Ba₂Ir₂SO₃ (Pm, no. 6) by mBEEF (remark: doubtful: it includes the strain energy of another functional's geometry) -> energy of mixing from BaIrO2 and BaIrS2 in the Cmcm structure 76.53 meV/atom